Computed values

crystal, space group, case, theory, remark, result
Sr3Rh2Cu intermetallic, "R-3c, No. 167", -, MS-B86bl, -, mean density of states in a window of roughly ±0.4 eV centred on E_F 0.617 states/eV per atom
HfIrRhSn intermetallic, "I-4m2, No. 119", "neutral Va_Ir, 32-atom cell", r²SCAN, "doubtful: the average over energy may be far from the value at the Fermi level itself, and can even change the other way", mean density of states in a window of roughly ±0.4 eV centred on E_F 0.295 states/eV per atom
strontium zinc silicide (SrZn4Si3), "P4/mmm, No. 123", -, GGA-PBEsol, -, mean density of states in a window of roughly ±0.4 eV centred on E_F 0.223 states/eV per atom
Al₅W, No. 182, "Bi incorporated on the Al sublattice (site 3 of 3), on 1 of 30 sublattice sites", HSE, -, mean density of states in a window of roughly ±0.4 eV centred on E_F 0.189 states/eV per atom
titanium tantalum niobium carbide (Ti4TaNb3C8), "C2/m, No. 12", "neutral Ta_Ti (site 1 of 2), 48-atom cell", GGA-PBEsol, -, mean density of states in a window of roughly ±0.4 eV centred on E_F 0.309 states/eV per atom
MnCoPdNi intermetallic, "P42/mmc, No. 131", "Pt_Co, 1 in 8", GGA-PBEsol, -, mean density of states in a window of roughly ±0.4 eV centred on E_F 1.242 states/eV per atom; electron spin polarization in an energy window around E_F -1.87 %; net magnetic moment of the simulation cell (spin only) 43.04 μB; highest spin magnetic moment among all atomic sites 3.209 μB
PuCo2 intermetallic, "Fd-3m, No. 227", -, r²SCAN, -, mean density of states in a window of roughly ±0.4 eV centred on E_F 2.131 states/eV per atom; electron spin polarization in an energy window around E_F 36.32 %; highest spin magnetic moment among all atomic sites 4.462 μB
scandium silver aluminum germanide (Sc3AgAl3Ge2), "P31m, No. 157", "neutral Va_Al, 27-atom cell", r2SCAN+SOC, -, mean density of states in a window of roughly ±0.4 eV centred on E_F 0.463 states/eV per atom
V3Ir, Fm-3m, "neutral Ir vacancy, 32-atom cell", r2SCAN-L, -, mean density of states in a window of roughly ±0.4 eV centred on E_F 0.769 states/eV per atom
K2HfTaO6, Fm-3m, "La substituting for K, 1 in 8", r²SCAN, -, mean density of states in a window of roughly ±0.4 eV centred on E_F 0.366 states/eV per atom
Pt2CuAl intermetallic, "P4/mmm, No. 123", "Mn_Cu, 25% Mn", r²SCAN, -, mean density of states in a window of roughly ±0.4 eV centred on E_F 0.229 states/eV per atom; electron spin polarization in an energy window around E_F -19.67 %; net magnetic moment of the simulation cell (spin only) 4.285 μB; highest spin magnetic moment among all atomic sites 4.003 μB
zirconium carbide (Zr3C2), "R-3m, No. 166", -, GGA-PBEsol, -, mean density of states in a window of roughly ±0.4 eV centred on E_F 0.531 states/eV per atom
Ti8N4O, "P-4m2, No. 115", "neutral Va_Ti (next to 1 N and 2 O), 26-atom cell", HSE, -, mean density of states in a window of roughly ±0.4 eV centred on E_F 0.414 states/eV per atom
zirconium titanium germanide (Zr5Ti5Ge6), "Amm2, No. 38", "As_Ge (site 1 of 4), 1 in 12", GGA-PBEsol, -, mean density of states in a window of roughly ±0.4 eV centred on E_F 0.643 states/eV per atom
Zr4AlIn intermetallic, "Amm2, No. 38", -, r2SCAN+SOC, -, mean density of states in a window of roughly ±0.4 eV centred on E_F 0.884 states/eV per atom
Pt2Al3 intermetallic, "P-3m1, No. 164", "Sn_Al (11-fold site), 1 in 27", HSE, -, mean density of states in a window of roughly ±0.4 eV centred on E_F 0.157 states/eV per atom